Simulation summary

Q: What does optB86b-vdW on r2SCAN geometries give for Cu impurity in Ir (Fm$\bar{3}$m) (remark: the same calculation in r2SCAN missed its lab check on differences between solutes)?
A: The Q$_{vac}$ (equilibrium, from the most stable site) is 4.04 eV.

Q: What does optB86b-vdW on r2SCAN geometries give for Ta impurity in Re (P6$_{3}$/mmc) (remark: the same calculation in r2SCAN missed its lab check on differences between solutes)?
A: The Q$_{vac}$ (equilibrium, from the most stable site) is 4.79 eV.

Q: What does RPBE on r2SCAN geometries give for Cu impurity in W (Im$\bar{3}$m) (remark: the same calculation in r2SCAN missed its lab check on differences between solutes)?
A: The Q$_{vac}$ (equilibrium, from the most stable site) is 4.75 eV.

Q: What does PBEsol on r2SCAN geometries give for dissolved W in Zr (P63/mmc) (remark: the same calculation in r2SCAN missed its lab check on differences between solutes)?
A: The Q$_{vac}$ (equilibrium, from the most stable site) is 2.79 eV.

Q: What does optB86b-vdW on r2SCAN geometries give for Si impurity in Ta (Im$\bar{3}$m) (remark: the same calculation in r2SCAN missed its lab check on differences between solutes)?
A: The Q$_{vac}$ (equilibrium, from the most stable site) is 3.53 eV.

Q: What does optB86b-vdW on r2SCAN geometries give for Al impurity in Ti (P6$_{3}$/mmc) (remark: the same calculation in r2SCAN missed its lab check on differences between solutes)?
A: The Q$_{vac}$ (equilibrium, from the most stable site) is 2.97 eV.

Task: estimate the r2SCAN result for Ni impurity in Ru (P6$_{3}$/mmc) (remark: this method missed its lab check on differences between solutes).
Answer: Q$_{vac}$ (equilibrium, from the most stable site) 4.72 eV

Task: estimate the PBEsol on r2SCAN geometries result for W impurity in Rh (Fm$\bar{3}$m) (remark: the same calculation in r2SCAN missed its lab check on differences between solutes).
Answer: Q$_{vac}$ (equilibrium, from the most stable site) 4.50 eV